First-principles data

## CdZnGeO4 (Pmma)
DFT-PBEsol results
computed lowest direct band-gap energy E_dir: 0.613 eV